First-principles data

crystal, system, method, remark, result
amorphous HfO2 with 6.7×10¹⁴ OH/cm², "reaction O-H* + HfCp2Cl2 → O-Hf(C5H5)2Cl* + HCl (HfCp2Cl2 = dichlorobis(cyclopentadienyl)hafnium) at a full inhibitor layer of aniline (bound by aniline + OH* → C6H6N* + H2O; 4.2 per nm²), less one molecule per cell,, 1.19 nm² cell", rev-vdW-DF2//r2SCAN+rVV10, "not checked against measurements; from a constrained structure, not a true saddle; one patch of a glass that a learned potential made", "E_TS − E(separated reactants) 1.00 eV; E_a from the adsorbed state 1.77 eV; inhibitor-induced shift in transition-state energy (inhibited minus uninhibited surface, each at its best site) 1.34 eV"
pristine W(110), "reaction HfCp(NMe2)3 → C11H22HfN3* + H* (by C-H scission; HfCp(NMe2)3 = (cyclopentadienyl)tris(dimethylamido)hafnium) at a full inhibitor layer of ethanethiol (bound by EtSH → C2H5S* + ½ H2; 6.1 per nm²), 1.48 nm² cell", optB88-vdW//r2SCAN+rVV10, not checked against measurements; an unconfirmed saddle, "E_TS − E(separated reactants) 2.37 eV; E_a from the adsorbed state 2.95 eV; inhibitor-induced shift in transition-state energy (inhibited minus uninhibited surface, each at its best site) 4.89 eV"
pristine Cu(111), "reaction Hf(NMe2)4 → C8H23HfN4* + H* (by C-H scission; Hf(NMe2)4 = tetrakis(dimethylamido)hafnium) at a full inhibitor layer of butyl(dimethylamino)dimethylsilane (bound by SiMe2(nBu)(NMe2) → SiC8H20N* + ½ H2; 1.3 per nm²), less one molecule per cell,, 1.48 nm² cell", rev-vdW-DF2//r2SCAN+rVV10, not checked against measurements, E_TS − E(separated reactants) -0.23 eV; E_a from the adsorbed state 0.84 eV
pristine (100) surface of TiN, "reaction [C4H12NSi]* + Zr(NMe2)4 → NMe2* + [C4H12NSi]Zr(NMe2)3* (Zr(NMe2)4 = tetrakis(dimethylamido)zirconium) at a full inhibitor layer of bis(dimethylamino)dimethylsilane (bound by SiMe2(NMe2)2 → SiC4H12N* + C2H6N*; 1.1 per nm²), 1.78 nm² cell", rev-vdW-DF2//r2SCAN+rVV10, "not checked against measurements; a higher saddle may lie on the way; from a constrained structure, not a true saddle", E_TS − E(separated reactants) 2.28 eV; E_a from the adsorbed state 2.98 eV
amorphous Al2O3 with 7.2×10¹⁴ OH/cm², "reaction [C4H11O3Si]* + Mo(CO)6 → [C4H11O3Si]Mo(CO)5* + CO at a full inhibitor layer of butyltrihydroxysilane (bound by Si(nBu)(OH)3 + OH* → SiC4H11O3* + H2O; 3.6 per nm²), less one molecule per cell,, 1.11 nm² cell", HSE06-D3(BJ)//r2SCAN+rVV10, not checked against measurements; one patch of a glass that a learned potential made; the reference layer relaxed to a lower form; the slab has a lower form, E_TS − E(separated reactants) 0.63 eV; E_a from the adsorbed state 1.41 eV; energy change of reaction from isolated reactants to adsorbed products 0.09 eV; net reaction energy with reactants and products at infinite separation 0.27 eV
amorphous SiO2 with 4.1×10¹⁴ OH/cm², "reaction O-[C4H12NSi]* + MoO2Br2 → O-MoOBr2(O[C4H12NSi])* at a full inhibitor layer of bis(dimethylamino)dimethylsilane (bound by SiMe2(NMe2)2 + H* → SiC4H12N* + C2H7N; 2.1 per nm²), 1.45 nm² cell", optB88-vdW//r2SCAN+rVV10, not checked against measurements; one patch of a glass that a learned potential made; the slab has a lower form, E_TS − E(separated reactants) 0.89 eV; E_a from the adsorbed state 1.73 eV; energy change of reaction from isolated reactants to adsorbed products -0.29 eV
pristine Ru(0001), "reaction Ru(EtCp)(dmpd) → C14H19Ru* + H* (by C-H scission; Ru(EtCp)(dmpd) = (2,4-dimethylpentadienyl)(ethylcyclopentadienyl)ruthenium) at a full inhibitor layer of acetylacetone (enol) (bound by Hacac → C5H7O2* + ½ H2; 2.5 per nm²), less one molecule per cell,, 1.57 nm² cell", optB88-vdW//r2SCAN+rVV10, not checked against measurements, "E_TS − E(separated reactants) -0.38 eV; E_a from the adsorbed state 0.79 eV; inhibitor-induced shift in transition-state energy (inhibited minus uninhibited surface, each at its best site) 0.67 eV; energy change of reaction from isolated reactants to adsorbed products -1.11 eV"
a-Si3N4 with 4.3 NH2/nm² and 4.3 NH/nm², "reaction Mo(CO)6 → Mo(CO)5* + CO at a full inhibitor layer of 2,2,6,6-tetramethyl-3,5-heptanedione (enol) (bound by Hthd + NH2* → C11H19O2* + NH3; 1.7 per nm²), less one molecule per cell,, 1.16 nm² cell", r2SCAN+rVV10, not checked against measurements; its edge-sharing tetrahedra may be unusually reactive; one patch of a glass that a learned potential made; the reference layer relaxed to a lower form; the slab has a lower form, "E_TS − E(separated reactants) 0.57 eV; E_a from the adsorbed state 1.23 eV; inhibitor-induced shift in transition-state energy (inhibited minus uninhibited surface, each at its best site) 0.03 eV; energy change of reaction from isolated reactants to adsorbed products 0.25 eV; net reaction energy with reactants and products at infinite separation 0.37 eV"
amorphous carbon-doped silicon oxide (SiCOH) with a methyl/Si molar ratio of two thirds (represented by Si27C18O45H54), "reaction Si-O + HF → Si-F + H-O of one molecule with one Si-O bond, at one 1.61 Å bond picked as typical, with the attacked Si bonded to 4 O, and the leaving O to 2 Si at an angle of 145° to the bond", r2SCAN on r2SCAN+rVV10 geometries, "barely checked against measurements; the glass is a bond-switching model; probably about 0.2 eV too low, to judge by coupled cluster on molecules; the highest of 2 saddles", E_TS (vs. free gas + empty glass) 1.02 eV; activation energy E_a from the lowest-energy pre-reaction state at the bond 1.40 eV
amorphous Si44N62H26 (a model of SiN:H at 20 at.% H concentration), "reaction Si-N + HF → Si-F + H-N of one molecule with one Si-N bond, at one 1.76 Å bond picked as typical, with the attacked Si bonded to 4 N, and the leaving N to 3 Si at angles of 120° and 122° to the bond", rev-vdW-DF2 on r2SCAN+rVV10 geometries, "barely checked against measurements; the glass is a bond-switching model; probably about 0.2 eV too low, to judge by coupled cluster on molecules; the highest of 2 saddles; the attacked bond doesn't fully break; a higher saddle may lie on the way", E_TS (vs. free gas + empty glass) 0.64 eV; activation energy E_a from the lowest-energy pre-reaction state at the bond 0.95 eV
amorphous Ta2O5 with 4.7 OH per nm², "reaction HfCpCl3 → Hf(C5H5)Cl2* + Cl* (HfCpCl3 = trichloro(cyclopentadienyl)hafnium), 1.27 nm² cell", optB88-vdW//r2SCAN+rVV10, r2SCAN+rVV10 missed its lab check on barriers; one patch of a glass that a learned potential made; the saddle may be that of another motion; the slab has a lower form, E_TS − E(separated reactants) -1.08 eV
a-Hf2Si2O5N2, "reaction Si-N + H2O → Si-OH + H-N of one molecule with one Si-N bond, at one 1.7 Å bond picked as typical, with the attacked Si bonded to 2 O and 2 N, and the leaving N to 3 Si at angles of 122° and 123° to the bond", rev-vdW-DF2 on r2SCAN+rVV10 geometries, "barely checked against measurements; a learned potential made the glass; other bonds change too; probably about 0.2 eV too low, to judge by coupled cluster on molecules; the search is unsure in glasses with a metal; the highest of 2 saddles; the attacked bond doesn't fully break; a higher saddle may lie on the way", E_TS (vs. free gas + empty glass) 1.27 eV
hydrogenated amorphous silicon carbide (SiC:H) with 42% H (modelled as Si40C44H60), "reaction Si-Si + NH3 → Si-NH2 + H-Si of one molecule with one Si-Si bond, mean over 3 typical bonds", r2SCAN+rVV10, "barely checked against measurements; the glass is a bond-switching model; probably about 0.2 eV too low, to judge by coupled cluster on molecules; many such bonds gave no path; at some sites the attacked bond doesn't fully break", E_TS (vs. free gas + empty glass) 2.85 eV; activation energy E_a from the lowest-energy pre-reaction state at the bond 2.55 eV